Calculated properties

HSE06 ΔSCF on r2SCAN+rVV10 geometries run on pristine am-Al2O3 surface, surface Al atom (bonded to 3 O, and to Ru of the adsorbate; 0.5 Å below the adsorbate-free surface's top heavy atom) beside intact adsorbed RuCp2, areal coverage of 0.90 per square nanometer (remark: its lab check passed, but had no case like this; one small patch, and a learned potential made the glass; a bond of the surface opens) finished: Al 2p3/2 binding energy shift relative to the substrate peak = 0.27 eV
r2SCAN+rVV10 run on Mg/Nb co-substituted Pca2₁ HfO2 (Mg on 6.25% of cation sites, Nb on 12.5% of cation sites), zero stress, one Hf26Nb4Mg2O64 special quasirandom structure (SQS) (remark: not checked against measurements) finished: average ion-clamped dielectric constant ε_∞ = 4.89
r²SCAN run on w-AlN, Be–vacancy defect pair (BeAl–VAl), energetically preferred configuration in each charge state (remark: the spin is unsure; not checked against measurements) finished: min eig(P_ij), elastic dipole tensor, q = -1, E_F − E_VBM = 0 (positive for expansion) = -7.2 eV, P_2 (principal elastic dipole components ordered P_1 ≤ P_2 ≤ P_3, positive = expansive), q = -1, E_F = E_VBM = 1.9 eV, largest elastic dipole eigenvalue at charge -1, Fermi energy at the valence-band maximum (positive if the lattice expands) = 5.0 eV
HSE06 on r2SCAN geometries run on amorphous In-Ga-Zn oxide (In:Ga:Zn = 5:1:6), O atom (bonded to 3 In and 1 Zn at 2.00 to 2.28 Å), defect-free, quenched sample 5 (remark: such values missed their lab check; a learned potential made the glass; the sign means little, as η is near 1) finished: ¹⁷O quadrupole coupling constant (C_Q) = 1.86 MHz
rev-vdW-DF2 run on Cu(dmap)2 adsorbed on Al-terminated θ-CuAl2(001), dmap: 1-dimethylamino-2-propoxide (remark: a bond is so stretched that an adsorbate may be little more than its pieces) finished: ZPE change on adsorption = 0.05 eV, work-function difference between the surface with and without the adsorbate, one adsorbate per 1.83 nm² = -1.30 eV
HSE06 on r2SCAN geometries run on amorphous In-Ga-Zn oxide (In:Ga:Zn = 2:1:3), O atom (bonded to 3 In and 1 Ga; 2.88 Å from the defect) at an O vacancy holding two H (charge 0; as two H on metals; the missing O was bonded to 3 In and 1 Zn; nearest metals In at 2.0 Å, In at 2.1 Å, Zn at 2.5 Å, In at 2.6 Å and Zn at 3.2 Å) (remark: such values missed their lab check; a learned potential made the glass) finished: ¹⁷O quadrupole coupling constant (C_Q) = 3.63 MHz
rev-vdW-DF2 run on decomposition of surface-bound MoO2F2 to surface-bound MoOF2 and O on Mo(110) with 7.1 coadsorbed CH3 per nm², surface cell area 1.12 nm² (remark: this method missed its lab check on clean surfaces' barriers) finished: activation energy (E_a) relative to the adsorbed reactant state = 0.85 eV, E_TS relative to the gas-phase reactant = -2.17 eV
r2SCAN+rVV10 run on bare 2×2 adatom–rest-atom reconstructed (111) face of Si, C atom (in C2H5S; bonded to 2 H, C and S) of reacted EtSH (split into C2H5S (on Si) and H (on Si)), areal coverage of 0.65 per square nanometer (remark: the real surface's full reconstruction is left out; other products may be lower) finished: interatomic distance between bonded C and H atoms = 1.09 angstrom, bond length d(C-C) = 1.52 angstrom, interatomic distance between bonded C and S atoms = 1.84 angstrom, Δz above the uppermost heavy atom of the adsorbate-free surface = 2.7 angstrom
GGA-PBEsol run on Y2O3 (space group Ia-3), bixbyite structure, shear on (011) along [100], other stress components relaxed (remark: not checked against measurements; earlier instabilities weren't tested) finished: critical engineering shear strain at the stress peak = 22.8 %
r2SCAN on r2SCAN+rVV10 geometries run on bare TiN(100), surface Ti atom (bonded to 5 N, and to I of the adsorbate; level with the adsorbate-free surface's top heavy atom) beside reacted HI (split into I (on Ti) and H (on Ti)), coverage 0.86 per nm² (remark: other products may be lower) finished: Bader atomic charge q(Ti) in the electronic ground state = 1.86 e, Bader charge on Ti in the core-hole state, including the charge of the hole = 1.48 e
ωB97X-D3(BJ) run on reactant complex (RC) of the protolysis Ti(CH3O)2Cl2(g) + CH3OH(g) → Ti(CH3O)3Cl(g) + HCl(g), singlet spin state finished: separation of the hydrogen and chlorine atoms between which the reaction forms a bond = 2.54 angstrom, Mayer bond order for the hydrogen–chlorine bond established in the course of the reaction = 0.03
PBEsol on HSE06 geometries run on hafnon (HfSiO4), substitutional Ti on the Hf site (TiHf), charge +1, spin 1/2, about C1 symmetry, nucleus: Ti with 7 O at 1.93 to 2.23 Å, part of the defect, 2.82 Å from the atom with the most spin (remark: transition-metal guests' couplings missed their lab check) finished: isotropic part of the ⁴⁷Ti hyperfine tensor = 0.38 MHz, ⁴⁷Ti anisotropic hyperfine coupling b (A∥ = a + 2b) = -0.09 MHz
HSE run on hexagonal BN, N-site vacancy (VN), total magnetic moment 0 μB for q = +1 and 1 μB for q = 0 (remark: such energies were too low in their lab check) finished: classical (Franck-Condon) emission energy for radiative electron capture at charge +1 = 1.63 eV, vertical optical transition energy for electron ionization at q = 0 = 3.08 eV, vertical emission energy for radiative hole capture at charge state 0 = 2.47 eV, E_abs for hole photoemission to the valence band from q = +1 (vertical) = 3.91 eV
r²SCAN run on amorphous indium zinc oxide with an atomic In:Zn ratio of 1:5, O atom (bonded to 1 In and 3 Zn; 2.89 Å from the defect) at an O vacancy (charge +2; the missing O was bonded to 2 In and 2 Zn; nearest metals Zn at 2.0 Å, In at 2.4 Å, Zn at 2.6 Å, In at 2.9 Å and Zn at 3.3 Å) (remark: not checked against measurements; a learned potential made the glass; without the cell's charged background, about 0.2 eV higher per unit of positive charge; with the core hole its sign may differ) finished: initial-state contribution to the O 1s binding energy shift from the average over O atoms in the defect-free film = 0.65 eV, change in the atom's initial-state O 1s binding energy on introducing the defect = 0.08 eV
HSE run on zinc-blende Si0.5Ge0.5, substitutional Fe on the Si site (FeSi), an ordered alloy, charge -1, spin 5/2, about Td symmetry, nucleus: Si with 4 Ge at 2.39 to 2.40 Å, 7.85 Å from the atom with the most spin, mean of 12 alike (remark: the ground state is unsure; the isotropic part lacks core polarization) finished: weakest principal silicon-29 hyperfine coupling = -0.76 MHz, middle principal silicon-29 HFC value by magnitude = -0.80 MHz, largest-magnitude principal value of the ²⁹Si hyperfine tensor = -1.46 MHz
LC-ωPBE-D3(BJ)/SMD//B3LYP-D4 with no outer waters run on [Au(C3H4N2)(H2O)3]³⁺(aq) + C3H4N2(aq) ⇌ [Au(C3H4N2)2(H2O)2]³⁺(aq) + H2O, ligand, in any protonation state: pyrazole (remark: the same calculation in ωB97M-V/SMD missed its lab check; the method's mean absolute error on like measurements is 10.4 log units) finished: log₁₀ K_bind (25 °C) = 16.1
r2SCAN+rVV10//rev-vdW-DF2 run on the reaction Si2Cl6* → SiCl2SiCl3* + Cl* on Si-terminated IrSi(011) (axes b < a < c) precovered with 10.2 P per nm², 1.57 nm² cell (remark: the same calculation in rev-vdW-DF2 missed its lab check on clean surfaces' barriers; the saddle has no imaginary mode on a rigid slab; DFT didn't follow the whole path) finished: activation energy (E_a) relative to the adsorbed reactant state = 0.74 eV, E_TS relative to the gas-phase reactant = 0.12 eV
PBEsol on rescaled r2SCAN geometries run on Pd2Al3 (space group P-3m1) (remark: not checked against measurements) finished: bulk ballistic conductance per unit area along [10-10] at room temperature = 0.570 ×10¹⁵ S/m²
r2SCAN ΔSCF run on orthorhombic Hf0.5Zr0.5O2 between TiN(111) electrodes with 5.6 more O per nm², O atom (bonded to 2 Zr at 2.14 to 2.23 Å, 1 Hf at 2.15 Å and 1 Y at 2.27 Å; bonded to the added Y; 3.8 Å into the orthorhombic Hf0.5Zr0.5O2 from the electrode's outer plane that the polarization points towards) at Y on Hf's site (2.9 Å into the orthorhombic Hf0.5Zr0.5O2 from the electrode's outer plane that the polarization points towards) in a stack (remark: atoms' shifts narrowly missed their lab check; one small model of the interface; the oxide has a head-to-head domain wall; the oxide's binding energies are probably too high) finished: Fermi-level-referenced O 1s binding energy (calibrated with one measured line) = 531.80 eV
r2SCAN ΔSCF on r2SCAN+rVV10 geometries run on pristine ruthenium (0001) substrate, C atom (bonded to O and Co; one of 2 alike) of intact adsorbed dicobalt hexacarbonyl tert-butylacetylene, areal coverage of 0.63 per square nanometer (remark: its lab check passed, but had no case like this; partly dissociated, with a bond stretched by over 18%) finished: C 1s core-level binding energy relative to E_F (calibrated against one experimental peak) = 285.90 eV
r2SCAN+rVV10 run on NbOI2-type monolayer of TaOClI (Cl above, I below), relaxed from a polar initial structure (remark: this method missed its lab check; it has no polar well) finished: polar metal displacement d_M along the metal–oxygen chain = 0.000 angstrom
r2SCAN+rVV10 run on amorphous InGaZnO4 with 6.9 OH per nm², band of the Si-O stretch of OH bonded to Ga and Si (one mode per cell) at the reacting site after the step O-SiH2(NHtBu)* + H2O → O-SiH2(OH)* + tBuNH2 (earlier: SiH2(NHtBu)2 binds at O-H and loses NHtBu as tBuNH2), 1.2 nm² cell (remark: one small patch, and a learned potential made the glass; the product may have lower forms) finished: average length of the stretching bonds = 1.671 angstrom, interatomic force constant along the bond axis, from the Cartesian Hessian = 20.9 eV/Å²
LAK on r2SCAN geometries run on amorphous phase of In-Ga-Zn-O with 2:3:1 cation stoichiometry, O atom (bonded to 4 Ga; 2.27 Å from the defect) at an O vacancy (charge +2; the missing O was bonded to 1 In and 2 Ga; nearest metals Ga at 2.3 Å, Ga at 2.4 Å, In at 2.6 Å, Zn at 2.8 Å and Ga at 3.1 Å) (remark: such values missed their lab check; a learned potential made the glass; includes a lasting rearrangement of the glass) finished: ¹⁷O quadrupole coupling constant (C_Q) = 3.79 MHz
r²SCAN run on amorphous In-Ga oxide (In:Ga = 1:5), O atom (bonded to 3 Ga; 2.61 Å from the defect) at an O vacancy with one H 2.8 Å away (charge -1; as H on metal; the missing O was bonded to 3 Ga; the metals nearest to the vacant site are Ga at 1.5 Å, Ga at 1.7 Å, Ga at 2.2 Å, Ga at 3.2 Å and Ga at 3.3 Å) (remark: not checked against measurements; a learned potential made the glass; metals trap two of the electrons, and in HSE06 such forms are almost never as stable as charge +1; without the cell's charged background, about 0.2 eV higher per unit of positive charge; with the core hole its sign may differ) finished: initial-state contribution to the O 1s binding energy shift from the average over O atoms in the defect-free film = 0.44 eV, change in the atom's initial-state O 1s binding energy on introducing the defect = 0.63 eV